an O vacancy with 2 H atoms added near the interface between Al2SiO5 and GaN(0001) (0.8 Å into amorphous Al2SiO5 from interface 1 (Ga face, (0001), of GaN)) was studied in HSE06 hybrid DFT (remark: one site in one model; a lower structure may be missing; the passivant doesn't stay bonded at the defect; its depth differs with its charge; not checked against measurements), where its binding energy (positive if bound) relative to 2 separate atoms of interstitial H 2.8 Å into the amorphous Al2SiO5 (Fermi level at the VBM of GaN) equals -2.49 eV.